[r2SCAN] Ag2La3Pd4 (C2/m, monoclinic): average net Bader charge per La atom = 1.54 e, average net Bader charge per Pd atom = -0.94 e, average net Bader charge per Ag atom = -0.43 e
[HSE06] nickel(III) phosphate (Pna2_1, orthorhombic): calculated band gap Eg = 3.01 eV
[r2SCAN] CaGe2Li (Pnma, orthorhombic): mean imaginary dielectric constant ε₂ due to interband transitions at wavelengths of 800 to 2500 nm = 13
[r2SCAN+rVV10] Ca4Bi2S (I4/mmm): E_form = -1.40 eV per atom